1. alpha-potassium lutetium tungstate: DFT-LDA enthalpy of formation -2.87 eV atom⁻¹
2. Ba3 Se9 Ta2 (#14): LAK enthalpy of formation -1.45 eV atom⁻¹